AM05 predicts that Ga2MoWO8F2 (space group P-4m2) (remark: doubtful: it includes the strain energy of another functional's geometry) has an energy of mixing from GaMoO4F and GaWO4F in the P4/nmm structure of 0.089 meV/atom.